Calculated properties

Crystal  Space group  System  Method  Remark  Result
Ba3Sr3Ca8  P-1  neutral Ca vacancy (next to 4 Ba, 6 Ca and 2 Sr), 28-atom cell  DFT (PBEsol)  -  density of states within about 0.4 eV of the Fermi level 1.415 states/eV per atom
Pt4Ag  R-3m  neutral silver monovacancy (V_Ag), 35-atom simulation cell, Ag-rich chemical potentials  hybrid DFT (HSE06)  doubtful: it includes the strain energy of another functional's geometry  formation energy 0.99 eV
Mo3GeSi5  Imm2  (010) surface, 19.3 Å film  DFT (r2SCAN)  -  surface energy 2.89 J/m2
ScFeAl5  P4/mmm  neutral Al vacancy (11-fold site), 28-atom cell  DFT (PBEsol)  doubtful: the average over energy may be far from the value at the Fermi level itself, and can even change the other way  density of states within about 0.4 eV of the Fermi level 0.495 states/eV per atom
CoAl6Si2  P31m  neutral aluminum-on-silicon antisite (Al_Si), periodic cell with 27 atoms  r2SCAN+rVV10  -  density of states within about 0.4 eV of the Fermi level 0.243 states/eV per atom
PdSbF6  Fm-3m  neutral Sb vacancy, 32-atom cell  DFT (PBEsol)  -  density of states within about 0.4 eV of the Fermi level 0.773 states/eV per atom
KAgReBr6  P312  -  DFT (r2SCAN)  -  volume 33.7 Å³/atom
Sc2Ti2Sn2O  I4/mmm  (100)-oriented surface, 4.1 Å thick  DFT (r2SCAN)  -  mean distance to the nearest neighbour 2.355 Å; distance between the film's outermost nuclei 2.661 Å; shortest distance between two atoms 2.116 Å